Computed values

Q: What does DFT (PBEsol) give for monoclinic MgHgSe$_{2}$ (space group No. 8)?
A: The K$_{0}$ is 49 GPa.

Task: estimate the SevenNet-l3i5+D3(BJ) (machine-learned potential) result for monoclinic Ca$_{4}$H$_{3}$F$_{5}$ (space group No. 6).
Answer: K$_{0}$ 74 GPa

Q: What does MACE-MPA-0 (machine-learned potential) give for monoclinic Ga$_{4}$Al$_{6}$P$_{5}$Sb$_{5}$ (space group No. 8)?
A: The K$_{0}$ is 64 GPa.

Q: What does PET-OMat-S (machine-learned potential) give for rhombohedral Hf$_{2}$ZrN$_{2}$ (space group No. 160)?
A: The K$_{0}$ is 177 GPa.

Q: What does MACE-MPA-0 (machine-learned potential) give for rhombohedral Sr$_{6}$SiGeN$_{6}$ (space group No. 146)?
A: The K$_{0}$ is 59 GPa.

Q: What does DFT (PBEsol) give for trigonal Mg$_{2}$CdZnO$_{4}$ (space group No. 156)?
A: The K$_{0}$ is 118 GPa.

Q: What does DFT (PBEsol) give for Ba2Sr4Te5S (space group P-1)?
A: The K$_{0}$ is 36 GPa.

Task: estimate the MACE-MPA-0 (machine-learned potential) result for Rh3Ni7 (space group C2/m).
Answer: K$_{0}$ 213 GPa

Q: What does DFT (PBEsol) give for monoclinic CsKLi$_{2}$Cd$_{2}$O$_{4}$ (space group No. 8)?
A: The K$_{0}$ is 49 GPa.

Task: estimate the DFT (PBEsol) result for tetragonal WRuNi$_{2}$ (space group No. 119).
Answer: K$_{0}$ 294 GPa

Task: estimate the PET-OMat-S (machine-learned potential) result for orthorhombic HfZrW$_{2}$Ag$_{2}$ (space group No. 74).
Answer: K$_{0}$ 148 GPa

Q: What does PET-MAD-S 1.6 (machine-learned potential) give for orthorhombic BaAg$_{2}$Ge$_{2}$ (space group No. 69)?
A: The K$_{0}$ is 64 GPa.

Q: What does DFT (PBEsol) give for monoclinic Zr$_{4}$Ta$_{2}$Si$_{5}$ (space group No. 12)?
A: The K$_{0}$ is 107 GPa.

Q: What does PET-OMat-S+D3(BJ) (machine-learned potential) give for triclinic Cu$_{4}$In$_{4}$TeSe$_{3}$S$_{4}$ (space group No. 1)?
A: The K$_{0}$ is 61 GPa.

Task: estimate the PET-OMat-S (machine-learned potential) result for tetragonal Co$_{3}$CuAl$_{2}$ (space group No. 99).
Answer: K$_{0}$ 160 GPa

Task: estimate the DFT (PBEsol) result for rhombohedral Ti$_{2}$Pt$_{3}$Cu$_{3}$ (space group No. 155).
Answer: K$_{0}$ 185 GPa